Simulation summary

With DFT-PBEsol, we obtain for ScNbO<sub>4</sub> (scandium orthoniobate) (C2/m) an isotropic shear modulus μ (Hill approximation) of 51.54 GPa, an E<sub>VRH</sub> of 140.0 GPa, an isotropic Poisson ratio (VRH) of 0.359, a polycrystalline P-wave velocity of 7.543 km s⁻¹ and a transverse acoustic velocity v<sub>T</sub> in polycrystalline form of 3.542 km s⁻¹.

With PET-OMat-S (machine-learned potential), we obtain for LiGa<sub>3</sub>As<sub>2</sub>Te<sub>2</sub> (P-4m2) an isotropic shear modulus μ (Hill approximation) of 20.23 GPa, an E<sub>VRH</sub> of 51.78 GPa, a c<sub>11</sub> of 83.99 GPa, a c<sub>12</sub> of 12.67 GPa, a c<sub>13</sub> of 25.68 GPa and a c<sub>33</sub> of 58.01 GPa.

With DFT-HSE06, we obtain for KGaGeSe<sub>3</sub>S (P1) an isotropic shear modulus μ (Hill approximation) of 11.78 GPa, an E<sub>VRH</sub> of 29.75 GPa, a max. Γ phonon freq. (computed cell) of 381.0 cm⁻¹, an alloy formation enthalpy from the I-4 parent compounds KGaGeS<sub>4</sub> and KGaGeSe<sub>4</sub> of 2.274 meV atom⁻¹, an isotropic Poisson ratio (VRH) of 0.263 and a polycrystalline P-wave velocity of 3.173 km s⁻¹.

With SevenNet-l3i5 (machine-learned potential), we obtain for BaPb2SrO4 (P4/mmm) an isotropic shear modulus μ (Hill approximation) of 37.45 GPa, an E<sub>VRH</sub> of 95.97 GPa, a max. Γ phonon freq. (computed cell) of 280.1 cm⁻¹, an isotropic Poisson ratio (VRH) of 0.281, a polycrystalline P-wave velocity of 4.012 km s⁻¹ and a transverse acoustic velocity v<sub>T</sub> in polycrystalline form of 2.214 km s⁻¹.

With PET-MAD-S 1.6 (machine-learned potential), we obtain for CaPt<sub>4</sub>Ag (F-43m) an isotropic shear modulus μ (Hill approximation) of 75.94 GPa, an E<sub>VRH</sub> of 194.6 GPa, a c<sub>11</sub> of 225.2 GPa, a c<sub>12</sub> of 109.5 GPa, a c<sub>44</sub> of 91.10 GPa and an isotropic Poisson ratio (VRH) of 0.281.

With PET-OMat-S (machine-learned potential), we obtain for Ga<sub>3</sub>Al<sub>2</sub>BN<sub>6</sub> (P3m1) an isotropic shear modulus μ (Hill approximation) of 40.59 GPa, an E<sub>VRH</sub> of 113.7 GPa, a c<sub>11</sub> of 238.9 GPa, a c<sub>12</sub> of 232.6 GPa, a c<sub>13</sub> of 79.04 GPa and a c<sub>33</sub> of 453.8 GPa.

With DFT-PBEsol, we obtain for AuAgBr<sub>6</sub> (P312) an isotropic shear modulus μ (Hill approximation) of 8.13 GPa, an E<sub>VRH</sub> of 22.47 GPa, a c<sub>11</sub> of 40.73 GPa, a c<sub>12</sub> of 24.50 GPa, a c<sub>13</sub> of 26.43 GPa and a c<sub>33</sub> of 50.37 GPa.

With PET-MAD-S 1.6 (machine-learned potential), we obtain for Zr2MoPd (P4/mmm) an isotropic shear modulus μ (Hill approximation) of 39.04 GPa, an E<sub>VRH</sub> of 105.7 GPa, a c<sub>11</sub> of 173.0 GPa, a c<sub>12</sub> of 107.2 GPa, a c<sub>13</sub> of 82.51 GPa and a c<sub>33</sub> of 187.2 GPa.

With DFT-PBEsol, we obtain for Ti<sub>3</sub>N<sub>4</sub> (trititanium tetranitride) (C2/m) an isotropic shear modulus μ (Hill approximation) of 141.1 GPa, an E<sub>VRH</sub> of 350.0 GPa, an isotropic Poisson ratio (VRH) of 0.240, a polycrystalline P-wave velocity of 9.539 km s⁻¹ and a transverse acoustic velocity v<sub>T</sub> in polycrystalline form of 5.578 km s⁻¹.

Calculations on Sc2AlN3 (Pmmm) with DFT-PBEsol yield an isotropic shear modulus μ (Hill approximation) of 167.5 GPa, an E<sub>VRH</sub> of 401.4 GPa, an isotropic Poisson ratio (VRH) of 0.198, a polycrystalline P-wave velocity of 10.24 km s⁻¹ and a transverse acoustic velocity v<sub>T</sub> in polycrystalline form of 6.279 km s⁻¹.

With PET-OMat-S (machine-learned potential), we obtain for W3VC4 (Pmm2) an isotropic shear modulus μ (Hill approximation) of 236.3 GPa, an E<sub>VRH</sub> of 578.9 GPa, an isotropic Poisson ratio (VRH) of 0.225, a polycrystalline P-wave velocity of 7.111 km s⁻¹, a transverse acoustic velocity v<sub>T</sub> in polycrystalline form of 4.236 km s⁻¹ and a Debye characteristic temperature from elastic data of 642.6 K.

With DFT-PBEsol, we obtain for MgCdCu<sub>4</sub>O<sub>6</sub> (Pmm2) an isotropic shear modulus μ (Hill approximation) of 39.88 GPa, an E<sub>VRH</sub> of 104.5 GPa, a max. Γ phonon freq. (computed cell) of 565.9 cm⁻¹, an alloy formation enthalpy from the Pmmn parent compounds MgCu<sub>2</sub>O<sub>3</sub> and CdCu<sub>2</sub>O<sub>3</sub> of 7.062 meV atom⁻¹, an isotropic Poisson ratio (VRH) of 0.310 and a polycrystalline P-wave velocity of 4.803 km s⁻¹.